Calculated properties

When intermetallic PdAu3Zn4 [P4/mmm] is calculated with HISS, the mean density of states in a window of roughly ±0.2 eV centred on EF is 0.216 states/eV per atom.
We ran GGA-PBEsol on intermetallic Zr3TiAg2Cu2 [I4mm] and found that its mean density of states in a window of roughly ±0.4 eV centred on EF is 0.585 states/eV per atom, its Hill-averaged shear modulus GH is 50.86 GPa, its aggregate Young's modulus Y (VRH) is 134.6 GPa, its highest Γ-point phonon frequency of the simulation cell is 244.0 cm^-1, its formation energy referenced to the P4mm phases of Ti2AgCu and Zr2AgCu is 17.37 meV per atom and its Hill-averaged Poisson ratio is 0.323.
We ran SCAN+rVV10 on intermetallic LiSrZrAu [F-43m] and found that its V/N is 22.9 Å³ per atom.
When TaReS2Se2 [P3m1] is calculated with LDA (remark: doubtful: it includes the strain energy of another functional's geometry), the E_f is -0.67 eV atom⁻¹.